Q: What does HSE06 give for the C–Sn complex (C<sub>O</sub>–Sn<sub>Si</sub>) in alpha-quartz O<sub>2</sub>Si (P3<sub>2</sub>21, no. 154) (charge -1, spin 1/2, about C1 symmetry, nucleus: O with 2 Si at 1.60 to 1.61 Å, 3.22 Å from the atom with the most spin)?
A: The site-projected net spin of p character (PAW sphere) is 0.004 electrons.